formula & space group & method & shortest K–neighbor distance in the first coordination shell [Å] & distance from K to its farthest first-shell neighbor [Å] \\
\hline
RbKOsO2F4 & Cm & HSE06 & 2.933 & 3.374 \\